Simulation summary

Compound	Theory	Distance to the nearest Co atom (at its lowest site) [Å]	Height above the clean surface's outermost atom (at its lowest site) [Å]	Bader charge (at its lowest site) [e]	Magnitude of its Hirshfeld spin moment (at its lowest site) [μB]	Energy in the hcp hollow less that in the fcc hollow [eV]
a single Mg adatom on Co(0001)	RPBE	2.61	2.15	1.03	0.02	0.022